When Fe diffusion via vacancies in RuSi (ruthenium monosilicide) (space group Pm-3m, no. 221) (Si-site substitutional–vacancy pair, vacancy also on the Si site) is calculated with PBEsol on r2SCAN geometries (remark: not checked against measurements; activation energies built on it missed their lab check), the 3D migration barrier is 3.11 eV and the highest transition-state energy among the impurity hops, referenced to the ground-state impurity–vacancy complex is 3.11 eV. When the H-Al pair (H_i–Al_Zn) in sphalerite zinc(II) selenide (charge 0, C3v symmetry, local vibrational mode: the 2nd highest of 3, a bend or wag of H across its bond to Al, 2-fold degenerate) is calculated with HSE06 at r2SCAN's lattice, the harmonic vibrational frequency (64-site supercell, single k-point) is 828 cm-1. When a wurtzite Al0.67Sc0.33N(0001) film sandwiched between two Mo(110) electrodes under short-circuit boundary conditions (8 cation planes thick, ordered alloy with zigzag chains of the rarer cation, bcc Mo strained to fit the film, abrupt single-domain model, with W in place of the metal of the electrode's first plane at its top interface, polarized toward the top interface) is calculated with r2SCAN+rVV10 (remark: not checked against measurements), the ΔSBH_n (top interface, relative to unmodified) is 0.07 eV. We ran DD-r2SCAN on In on Ga's site next to a vacancy of Ga in wurtzite GaN (space group P63mc) (net spin 3 μB at charge 0 and 2 μB at charge -1) (remark: the spin is unsure) and found that its ΔQ (0/-1) is 1.92 amu^½ Å and its maximum atomic displacement between charge states 0 and -1 is 0.11 Å. When Th diffusion along the Σ9 (114)[1-10] symmetric tilt grain boundary in fcc Ir is calculated with PBEsol (remark: the same calculation in r2SCAN missed its lab check), the segregation energy referenced to the solute's lowest-energy site in bulk Ir (negative values favor segregation) is -3.56 eV. We ran ωB97M-V/SMD//B3LYP-D4 on the H3PO4-promoted aqueous-phase hydrolysis of the Si-O linkage in the Si(OSiH3)(OH)F-OSiH3 cluster representing SiO2 (3 added explicit waters, c(etchant) = 1 mol/L, along the associative path) (remark: this method missed its lab check) and found that its ΔG‡ for H transfer via TS3 measured from the separated reactants at 25 °C is 55.8 kJ mol⁻¹. When a surface F atom (bonded to 2 Hf; 0.2 Å below the adsorbate-free surface's top heavy atom) beside intact adsorbed ZrCp(NMe2)3 on fluorinated monoclinic HfO2(-111) surface (18.3 F/nm²) (coverage 0.76 × 10¹⁴ cm⁻²) is calculated with r2SCAN on r2SCAN+rVV10 geometries (remark: the surface is metastable, as it has a lower form; partly dissociated, with a bond stretched by over 18%; a bond of the surface opens), the ground-state QTAIM charge of F is -0.75 e and the Bader charge of F with the core hole (hole charge included) is -0.01 e. When Mg on Al's site next to Mg on Al's site in θ-Al2O3 (space group C2/m) (charge 0, spin 1, on the Al site with 6 O at a mean 1.93 Å and the Al site with 6 O at a mean 1.93 Å, about Ci symmetry, nucleus: Mg with 6 O at 1.96 to 2.13 Å, part of the defect, 2.13 Å from the atom with the most spin, mean of 2 alike) is calculated with PBEsol on HSE06 geometries, the local spin population from Voronoi analysis is -0.003 electrons. When F-doped MgZnO2 (Pmc2₁), 3.12% F_O, 1.3×10²¹ cm⁻³ (ordered alloy, periodic array of neutral dopants, site beside 2 Mg and 2 Zn, at the undoped r2SCAN lattice, site symmetry m, no spin-orbit coupling) is calculated with r²SCAN (remark: not checked against measurements; another form is close in energy, and other methods may prefer it), the free electrons per dopant is 1. When a Ca dopant on a Mg site (Ca_Mg) in ordered Mg0.5Zn0.5Se (space group P-4m2, no. 115) (alloy with an ordered atomic arrangement) is calculated with HSE06, the only thermodynamically stable charge state is 0.00 e. We ran r²SCAN on wurtzite GaN with Zn on 4.17% of the cation sites and Sn on 4.17% of the cation sites (stress-free, one quasi-random Ga44Zn2Sn2N48 cell, uniform polarization reversal through the layered hexagonal structure) (remark: not checked against measurements) and found that its switching barrier Eb is 467.5 meV per formula unit, its energy offset of the reversed-polarization state from the starting state, without dopant migration is 1.2 meV per formula unit and its spontaneous polarisation along c, taken as half the switched charge is 132.0 μC cm⁻². When the elementary step SiClF3* → SiClF2* + F* at the Si/Ti-terminated (0001) surface of Ti5Si3 is calculated with RPBE//rev-vdW-DF2 (remark: the program warned about an electronic state; the barrier may be too low, as DFT didn't follow the whole path), the barrier height from the adsorbed reactant to the transition state is 0.09 eV and the transition-state energy relative to the gas-phase reactant is -0.71 eV. We ran LAK with a full core hole on r2SCAN geometries on an O atom (neighbours Zn at 1.96 Å (which has 4 O), Zn at 2.03 Å (4 O), Zn at 2.05 Å (4 O), Zn at 2.10 Å (4 O)) in a-Ga-Zn-O (cation ratio Ga:Zn = 1:5) (defect-free, melt-quenched sample 2, broadened by 1 eV, energy scale aligned to the experimental peak of ZnO) (remark: not checked against measurements; a learned potential made the glass) and found that its O K-edge XANES peak height (absolute cross section, peak 1 of 2) is 1.10 Mb and its σ_peak (O K-edge, 2nd of 2 peaks) is 0.75 Mb. When Ni(iPr-dad)2 adsorbed on Ni/Si-terminated NiSi(111) precovered with 2.6 Si per nm² (1.54 nm² cell, iPr-dad: 1,4-diisopropyl-1,4-diazabutadiene) is calculated with rev-vdW-DF2 (remark: this method missed its lab check on clean surfaces; it binds differently on the clean surface), the adsorption energy difference from the bare surface (positive if weaker) is 0.06 eV. We ran a mean-field microkinetic model on optB88-vdW//rev-vdW-DF2 (worse than guessing on published processes) on thermal ALD of ScSi on Sc/Si-terminated ScSi(010) (axes c < a < b) from Sc(MeCp)3, then Si2Cl6, then H2 (doses: 10 Pa for 2 s then 100 Pa for 10 s then 100 Pa for 10 s, with 5 s purges) (remark: this model missed its lab check; the model has no silicide that is richer in Si; growth from the precursor alone may be false; the precursor already loosens a ligand as it lands; the model has no sink for the precursor's carbon, so any that stays limits growth; some by-products' volatility is assumed; no growth of ScSi, with solid SiC favoured; that may be false, as this functional puts deposition too far uphill) and found that its net Sc gain per ALD cycle at a substrate temperature of 200 °C is 0.00 atoms/nm². When grain-boundary diffusion of Co along the (11-23)[1-100] symmetric tilt boundary of hcp Ru is calculated with r²SCAN (remark: this method missed its lab check; may depend on the cell's width), the Co interstitial(cy) migration barrier along [11-2-2] is 1.49 eV. We ran PBE0-D3(BJ) on r2SCAN+rVV10 geometries on one CO2 molecule in non-crystalline GeSe2 (lowest-energy solute site in one amorphous cell, centred 3.14 Å from the nearest atom of the solute-free host, minimum solute–host separation r(C–Se) = 3.28 Å) (remark: not checked against measurements; a learned potential made the glass) and found that its solution energy E_sol (gas-phase reference, negative = bound) is -0.40 eV. When the removal of one surface atom as AlF3(g) on AlN(10-10) with one NH2 on each top Al and one H on each top N, after adsorption of 6.5 HF per nm² (A = 0.93 nm² per surface cell) is calculated with r2SCAN+rVV10 (remark: not checked against measurements; an upper bound), the removal energy at the easiest site found, with any ligands taken from the surface is 4.79 eV. We ran r²SCAN on a Ga atom (neighbours O at 1.86, 1.87, 1.96 and 2.18 Å; H at 1.55 Å; nearest metal Ga at 2.77 Å; 1.55 Å from the defect) at interstitial H (charge -1; as H on metal; nearest metals Ga at 1.6 Å, Ga at 2.1 Å, Ga at 2.5 Å, Ga at 3.0 Å and Ga at 3.7 Å) in amorphous Ga-Zn oxide (Ga:Zn = 5:1) (remark: not checked against measurements; a learned potential made the glass; usually not the lowest form at this charge; includes a lasting rearrangement of the glass; without the cell's charged background, about 0.2 eV higher per unit of positive charge; with the core hole its sign may differ) and found that its initial-state contribution to the Ga 1s binding energy shift from the average over Ga atoms in the defect-free film is -0.31 eV and its initial-state Ga 1s core-level binding energy shift relative to the same atom in the defect-free structure is -0.17 eV. We ran ωB97M-V//ωB97X-D3(BJ) on the reactant complex of the gas-phase ligand exchange NiCl2 + Si(CH3)3(N(CH3)2) → Ni(N(CH3)2)Cl + SiCl(CH3)3 (triplet electronic state) (remark: not checked against measurements) and found that its relative enthalpy ΔH at 298 K (isolated reactants taken as zero) is -135.1 kJ mol⁻¹. We ran HSE06 on the Hf-Hf pair (Hf_Y–Hf_Y) in bixbyite yttria (charge -1, spin 1/2, on the Y site with 6 O at a mean 2.28 Å and the Y site with 6 O at a mean 2.28 Å, about C1 symmetry, nucleus: Hf with 5 O at 2.07 to 2.26 Å, part of the defect, 3.88 Å from the atom with the most spin) (remark: hardly checked against measurements for such a metal; the isotropic part lacks core polarization) and found that its ¹⁷⁷Hf HFC principal value Aii (lowest in magnitude) is -0.17 MHz, its hafnium-177 hyperfine interaction tensor eigenvalue with the middle absolute value is -1.05 MHz and its hafnium-177 hyperfine interaction tensor eigenvalue farthest from zero is -1.22 MHz. We ran LAK on r2SCAN geometries on an O atom (bonded to 2 In and 2 Ga at 1.95 to 2.47 Å) in amorphous indium gallium zinc oxide with an atomic ratio of In:Ga:Zn = 3:1:1 (no defects, quench #6) (remark: such values missed their lab check; a learned potential made the glass) and found that its C_Q (e²qQ/h) of ¹⁷O is 1.24 MHz. We ran RPBE on r2SCAN geometries on a recoiling W atom in WSe2 (2H polytype, bonded to 6 Se, 150-atom cell at 0 K, at r2SCAN+rVV10's lattice, kicked along [1 -0.71 -0.29 -0.73], 24° from pointing at a bonded neighbour, on a line that passes 1.0 Å from the Se atom 2.3 Å ahead, one trajectory after a recoil of 27.1 eV) (remark: not checked against measurements) and found that its total formation energy of the relaxed residual defects is 8.24 eV. When the O atom (of those within 4 Å) whose 1s level changes most at an O vacancy holding two H (charge 0) in a-In-Zn-O (cation ratio In:Zn = 5:1) is calculated with LAK ΔSCF on r2SCAN geometries (remark: not checked against measurements; a learned potential made the glass; some sites aren't minima in HSE06; some sites include a lasting rearrangement of the glass), the O 1s core-level shift (CLS) averaged over 8 sites and referenced to the mean O binding energy in the defect-free film is -0.12 eV, the O 1s core-level binding energy shift relative to the O average in the defect-free film (minimum over 8 sites) is -0.84 eV, the maximum ΔEB(O 1s) over 8 sites, referenced to the mean for O in the defect-free film is 0.28 eV, the O 1s ΔBE spread (1σ over 8 sites) is 0.36 eV, the mean core-level binding-energy shift ΔEB of O 1s (3 sites bonded to 3 In and 1 Zn, zero at the O average of the defect-free film) is -0.20 eV and the average O 1s binding energy shift of the 4 O atoms coordinated by 4 In, with respect to the O average in the defect-free film is 0.11 eV. We ran r²SCAN on the S-N pair (S_P–N_P) in cubic gallium(III) phosphide (charge +1, Cs symmetry, local vibrational mode: the highest of 3) and found that its proportion of the vibrational mode's kinetic energy localised on the nitrogen of the defect is 0.92, its fractional contribution to the mode kinetic energy from a Ga neighbour 2.02 Å away from the N of the defect is 0.04 and its displacement angle θ relative to ⟨111⟩ (defect N) is 16 °. When the gas-phase protolysis TaH2(NH2)Cp2 + NH3 → TaH(NH2)2Cp2 + H2 is calculated with ωB97X-D3(BJ), the 298 K reaction entropy at 1 bar is -31.1 J/(mol K) and the vibrational zero-point term in ΔrH is -15.4 kJ mol⁻¹. When Mn on B's site in BN (space group F-43m) (charge +1, spin 1/2, about D2d symmetry, nucleus: N with 3 B at 1.55 to 1.57 Å and 1 Mn at 1.75 Å, 1.75 Å from the atom with the most spin, mean of 4 alike) is calculated with r2SCAN on HSE06 geometries (remark: in a test radical the isotropic part was over 25% off the all-electron value), the isotropic ¹⁴N hfcc is -3.33 MHz and the dipolar hyperfine coupling T of ¹⁴N (A∥ = A_iso + 2T) is -1.28 MHz. When the reaction ZrF4* + AlCl2* → AlCl2F* + ZrF3* on Al-terminated D023-ZrAl3(110) is calculated with harmonic transition-state theory on RPBE//rev-vdW-DF2, the log10 of the forward rate constant in s⁻¹ at 200 °C, per site at unit coverages is 5.8, the log10 of the forward rate constant in s⁻¹ at 300 °C, per site at unit coverages is 7.1, the log10 of the forward rate constant in s⁻¹ at 400 °C, per site at unit coverages is 8.0 and the log10(k_rev/s⁻¹) at 300 °C, per site at unit coverages is 9.6. When an O atom (neighbours In at 2.09 Å (which has 4 O), In at 2.17 Å (6 O), In at 2.19 Å (5 O), In at 2.27 Å (6 O)) in amorphous indium gallium zinc oxide with an atomic ratio of In:Ga:Zn = 4:1:1 (defect-free, melt-quenched sample 7, broadened by 1 eV, energy scale aligned to the experimental peak of ZnO) is calculated with r2SCAN with half a core hole (remark: not checked against measurements; a learned potential made the glass), the O K-edge XANES peak height (absolute cross section, peak 1 of 3) is 1.00 Mb, the σ_peak (O K-edge, 2nd of 3 peaks) is 0.85 Mb and the O K-edge XAS peak height (absolute cross section, 3rd of 3 peaks) is 0.95 Mb. When the reaction AlCH3(g) + H* → AlH(CH3)* (insertion in a surface bond) at a surface Si atom on 2 × 1 H-covered (001) surface of cubic 3C-SiC (lateral cell area of 1.52 nm²) is calculated with rev-vdW-DF2//r2SCAN+rVV10 (remark: not checked against measurements), the forward reaction barrier from the adsorbed state is 0.71 eV, the apparent barrier referenced to separated reactants is 0.26 eV and the energy barrier of the reverse step is 1.83 eV. We ran HSE06 on r2SCAN+rVV10 geometries on CuInP2Se6 monolayer, CuInP2S6 structure type (with +1% strain applied biaxially, initialized polar and then relaxed, upward dipole) (remark: not checked against measurements) and found that its Ev(K) vs. top-surface vacuum level is -6.115 eV and its conduction band edge at Γ with respect to the vacuum level above the slab is -4.143 eV. We ran RPBE//rev-vdW-DF2 on the reaction Rh(acac)3* → Rh(CH3C(O)CHC(CH2)O)(acac)2* + H* on Rh(111) precovered with 3.2 C2H5 per nm² (1.57 nm² cell, acac: acetylacetonate) (remark: any barrier to entering the layer is left out) and found that its transition-state energy relative to the gas-phase reactant is 4.24 eV.